DFT results

Q: What does LDA give for GaAs on Ga3InAs4 at −1% strain, cation first (remark: positive if it keeps its carrier in the second material)?
A: The CBM offset is 0.152 eV.